Computed values

At the rSCAN level, the (010) face of Pt2GeSi (No. 11) (film 3.7 angstroms in thickness) (remark: doubtful: it includes the strain energy of another functional's geometry) shows a surface energy per unit area of 0.99 J/m2.
At the revPBE level, the (110) face of zinc-blende tantalum monocarbide (film 5.1 angstroms in thickness) (remark: doubtful: it includes the strain energy of another functional's geometry) shows a surface energy per unit area of 2.02 J/m2. In the lab, TaC (phase not stated) shows a mean surface energy of 1.29 J/m² (1373 K).
According to DFT-PBE, the (0001) face of hexagonal close-packed ruthenium metal (film 6.4 angstroms in thickness) has a surface energy per unit area of 2.56 J/m2.
According to r²SCAN+D4, the (001) surface of ZnSb2 (Pa-3) (9.8 Å film) has a surface energy per unit area of 0.36 J/m2.
At the DFT (LDA) level, the (100) face of C54 titanium digermanide (No. 70) (film 3.7 angstroms in thickness) (remark: doubtful: it includes the strain energy of another functional's geometry) shows a surface energy per unit area of 1.72 J/m2.
At the rVV10 level, the (10-10) face of MoC (molybdenum monocarbide) (No. 194) (film 12.6 angstroms in thickness) (remark: doubtful: it includes the strain energy of another functional's geometry) shows a surface energy per unit area of 2.44 J/m2.
According to DFT-PBE, the (100) face of ScBS3 (No. 119) (film 6.8 angstroms in thickness) (remark: doubtful: it includes the strain energy of another functional's geometry) has a surface energy per unit area of 0.30 J/m2.
According to PET-MAD-S 1.6 (machine-learned potential), the (001) surface of Ru2Sb2TeS (P21) (12.0 Å film) has a surface energy per unit area of 1.59 J/m2.